First-principles data

| Crystal | Case | Method | Remark | Result |
|---|---|---|---|---|
| amorphous InGaZnO4 of low density (4.75 g/cm³) | Zn atom (bonded to 4 O at 1.89 to 2.10 Å), defect-free, quenched sample 5 | r2SCAN | such values missed their lab check; a learned potential made the glass | C_Q (e²qQ/h) of ⁶⁷Zn -26.1 MHz; asymmetry parameter η of the electric field gradient tensor 0.87 |
| amorphous mixed oxide of indium, gallium and zinc in the atomic proportions 2:1:2 | Zn atom (bonded to 4 O; 3.50 Å from the defect) at an O vacancy (charge 0; the missing O was bonded to 1 In and 2 Ga; nearest metals Ga at 1.2 Å, In at 1.9 Å, Ga at 2.1 Å, Ga at 3.3 Å and Zn at 3.4 Å) | LAK on r²SCAN geometries | such values missed their lab check; a learned potential made the glass; it may ionize in a larger cell | C_Q (e²qQ/h) of ⁶⁷Zn 16.0 MHz |
| amorphous oxide of Ga and Zn in the atomic ratio 1:2 | Zn atom (bonded to 4 O; 3.74 Å from the defect) at an O vacancy (charge +2; the missing O was bonded to 2 Ga and 2 Zn; nearest metals Zn at 1.6 Å, Zn at 2.1 Å, Ga at 2.4 Å, Ga at 2.9 Å and Zn at 3.1 Å) | HSE06 on r²SCAN geometries | such values missed their lab check; a learned potential made the glass; includes a lasting rearrangement of the glass | C_Q (e²qQ/h) of ⁶⁷Zn 24.2 MHz |
| amorphous In-Zn oxide (In:Zn = 1:5) | Zn atom (bonded to 4 O at 1.92 to 2.13 Å) (the lower in coupling of 2 such), defect-free, quenched sample 2 | LAK on r²SCAN geometries | such values missed their lab check; a learned potential made the glass | C_Q (e²qQ/h) of ⁶⁷Zn -19.1 MHz |
| amorphous oxide of Ga and Zn in the atomic ratio 1:5 | Zn atom (bonded to 4 O at 1.94 to 2.00 Å), defect-free, quenched sample 1 | r²SCAN with semicore states | such values missed their lab check; a learned potential made the glass | C_Q (e²qQ/h) of ⁶⁷Zn -11.7 MHz |
| amorphous oxide of In and Zn in the atomic ratio 1:1 | Zn atom (bonded to 4 O; 2.89 Å from the defect) at interstitial H (charge -1; as H on metal; nearest metals Zn at 1.7 Å, Zn at 1.8 Å, In at 2.8 Å, Zn at 2.9 Å and Zn at 3.1 Å) | HSE06 on r²SCAN geometries | such values missed their lab check; a learned potential made the glass; usually not the lowest form at this charge | C_Q (e²qQ/h) of ⁶⁷Zn 15.7 MHz |
| amorphous mixed oxide of indium, gallium and zinc in the atomic proportions 1:2:1 | Zn atom (bonded to 4 O at 1.90 to 2.14 Å), defect-free, quenched sample 3 | LAK on r²SCAN geometries | such values missed their lab check; a learned potential made the glass; the sign means little, as η is near 1 | C_Q (e²qQ/h) of ⁶⁷Zn -25.0 MHz |
| amorphous oxide of In and Zn in the atomic ratio 1:3 | Zn atom (bonded to 4 O; 3.56 Å from the defect) at an O vacancy (charge +2; the missing O was bonded to 1 In and 3 Zn; nearest metals In at 2.1 Å, Zn at 2.3 Å, Zn at 2.7 Å, Zn at 3.1 Å and Zn at 3.2 Å) | HSE06 on r²SCAN geometries | such values missed their lab check; a learned potential made the glass | C_Q (e²qQ/h) of ⁶⁷Zn 11.1 MHz |
| amorphous mixed oxide of indium, gallium and zinc in the atomic proportions 4:1:1 | Zn atom (bonded to 4 O; 3.24 Å from the defect) at an O vacancy holding two H (charge +2; as one H on metal and a hydroxyl; the missing O was bonded to 2 In, 1 Ga and 1 Zn; nearest metals In at 1.6 Å, Ga at 2.4 Å, In at 2.5 Å, Zn at 2.8 Å and In at 3.7 Å) | HSE06 on r²SCAN geometries | such values missed their lab check; a learned potential made the glass | C_Q (e²qQ/h) of ⁶⁷Zn 33.9 MHz |
| amorphous mixed oxide of indium, gallium and zinc in the atomic proportions 2:1:3 | Zn atom (bonded to 3 O at 1.87 to 1.93 Å), defect-free, quenched sample 1 | LAK on r²SCAN geometries | such values missed their lab check; a learned potential made the glass | C_Q (e²qQ/h) of ⁶⁷Zn 54.7 MHz |
| amorphous mixed oxide of indium, gallium and zinc in the atomic proportions 5:1:6 | Zn atom (bonded to 4 O; 3.58 Å from the defect) at an O vacancy (charge +2; the missing O was bonded to 1 In, 1 Ga and 2 Zn; nearest metals Zn at 2.0 Å, Ga at 2.1 Å, In at 2.3 Å, Zn at 2.8 Å and Zn at 3.0 Å) | HSE06 on r²SCAN geometries | such values missed their lab check; a learned potential made the glass | C_Q (e²qQ/h) of ⁶⁷Zn -8.4 MHz |
| amorphous mixed oxide of indium, gallium and zinc in the atomic proportions 1:3:6 | Zn atom (bonded to 5 O; 3.39 Å from the defect) at an O vacancy (charge +2; the missing O was bonded to 1 Ga and 3 Zn; nearest metals Zn at 1.9 Å, Zn at 2.4 Å, Ga at 2.8 Å, Zn at 3.0 Å and Zn at 3.1 Å) | r2SCAN | such values missed their lab check; a learned potential made the glass | C_Q (e²qQ/h) of ⁶⁷Zn 13.3 MHz; asymmetry parameter η of the electric field gradient tensor 0.25 |
| amorphous mixed oxide of indium, gallium and zinc in the atomic proportions 2:1:1 | Zn atom (bonded to 5 O at 1.96 to 2.31 Å), defect-free, quenched sample 7 | r²SCAN with semicore states | such values missed their lab check; a learned potential made the glass | C_Q (e²qQ/h) of ⁶⁷Zn -21.5 MHz |
| amorphous mixed oxide of indium, gallium and zinc in the atomic proportions 1:3:2 | Zn atom (bonded to 5 O at 2.05 to 2.14 Å), defect-free, quenched sample 3 | r²SCAN with semicore states | such values missed their lab check; a learned potential made the glass | C_Q (e²qQ/h) of ⁶⁷Zn 19.4 MHz |
| amorphous oxide of Ga and Zn in the atomic ratio 1:1 | Zn atom (bonded to 5 O; 2.75 Å from the defect) at an O vacancy holding one H (charge -1; as H on metal; the missing O was bonded to 3 Ga; nearest metals Ga at 1.8 Å, Ga at 1.9 Å, Ga at 2.3 Å, Zn at 3.1 Å and Zn at 3.2 Å) | HSE06 on r²SCAN geometries | such values missed their lab check; a learned potential made the glass; metals trap two of the electrons, and in HSE06 such forms are almost never as stable as charge +1 | C_Q (e²qQ/h) of ⁶⁷Zn 13.6 MHz |
| amorphous mixed oxide of indium, gallium and zinc in the atomic proportions 1:1:2 | Zn atom (bonded to 5 O; to 4 O without the defect; 2.44 Å from the defect) at interstitial H (charge -1; as a hydroxyl; nearest metals Zn at 2.4 Å, Zn at 2.5 Å, Zn at 2.6 Å, In at 2.8 Å and Zn at 3.1 Å) | LAK on r²SCAN geometries | such values missed their lab check; a learned potential made the glass; it may ionize in a larger cell; metals trap two of the electrons, and in HSE06 such forms are almost never as stable as charge +1 | C_Q (e²qQ/h) of ⁶⁷Zn -19.8 MHz |
| amorphous mixed oxide of indium, gallium and zinc in the atomic proportions 2:2:1 | Zn atom (bonded to 6 O at 2.02 to 2.31 Å), defect-free, quenched sample 6 | r2SCAN | such values missed their lab check; a learned potential made the glass; the sign means little, as η is near 1 | C_Q (e²qQ/h) of ⁶⁷Zn 15.5 MHz; asymmetry parameter η of the electric field gradient tensor 0.93 |